Calculated properties

| compound | symmetry | case | theory | remark | result |
|---|---|---|---|---|---|
| SnI2Cl2 | C2/c | - | r2SCAN+rVV10 | - | magnetization M 0.00 μB per atom |
| Ag2HgSnSeS3 | Cm | - | DFT (r2SCAN) | - | theoretical density 5.78 g/cm³; energy above the convex hull of competing phases 6 meV atom⁻¹; energy of cohesion 2.91 eV atom⁻¹ |
| (310) Ta2Si surface | I4/mcm | - | DFT (r2SCAN) | - | γ_surf 3.08 J m⁻² |
| SrLu2O4 | Pnma | (001) surface | DFT (r2SCAN) | - | ionization energy 5.05 eV |
| (0001) PaZn3 surface | P63/mmc | - | DFT (r2SCAN) | - | WF 3.82 eV |
| Zr2Se3S3 | Pm | - | hybrid DFT (HSE06) | - | calculated E_g 1.27 eV |
| Ni6AlSn | P4/mmm | - | DFT (r2SCAN) | the magnetic order is undecided | highest magnetic moment on any atom 0.52 μB; magnetisation μ_0M 0.00 T; Fermi-level spin polarization magnitude 0.00 %; ferromagnetic stabilization energy relative to the lowest competing magnetic order -2 meV per magnetic atom |
| Y5Ru2O12 | C2/m | - | DFT (r2SCAN) | - | cell volume per atom 13.1 Å³/atom |
| Sr2Pb3O8 | C2/m | - | DFT (r2SCAN) | - | theoretical density 7.20 g/cm³; energy above the convex hull of competing phases -2 meV atom⁻¹; energy of cohesion 4.39 eV atom⁻¹ |
| half-Heusler LiInGe | F-43m | - | DFT (r2SCAN) | - | formation energy -0.33 eV atom⁻¹ |
| Fe2MoAl | Fm-3m | - | DFT (r2SCAN) | - | theoretical density 7.51 g/cm³; energy above the convex hull of competing phases 99 meV atom⁻¹; energy of cohesion 4.75 eV atom⁻¹; total DOS at the Fermi energy 0.54 per eV per atom |
| CdAsP | I212121 | - | the RPA on formation and cohesion (on r2SCAN's orbitals) | from grey As | E_f (RPA) -0.103 eV atom⁻¹ |
| SrLa2Se4 | I-42d | - | hybrid DFT (HSE06) | - | cell volume per atom 27.2 Å³/atom |
| Ba4Hf3O10 | I4/mmm | - | DFT (r2SCAN) | - | theoretical density 7.86 g/cm³; energy above the convex hull of competing phases 0 meV atom⁻¹; energy of cohesion 6.83 eV atom⁻¹ |
| ZrAuIn | F-43m | (210) surface | DFT (r2SCAN) | - | γ_surf 1.76 J m⁻² |
| Sr2Ga2O5 | Pbca | - | hybrid DFT (HSE06) | - | calculated E_g 4.82 eV |